Q: What does WC give for ZnSnCl6 in P312?
A: The E_f is -0.95 eV/atom.

Q: What does LDA give for ZrNbMn2Ge2 in P4mm (remark: doubtful: it includes the strain energy of another functional's geometry)?
A: The E_f is -0.43 eV/atom.

Q: What does MACE-MPA-0 (machine-learned potential) give for Co4Ru2WMo in Amm2, no. 38?
A: The E_f is -0.02 eV/atom.

Task: estimate the LDA result for GePbC in I41md.
Answer: E_f 0.99 eV/atom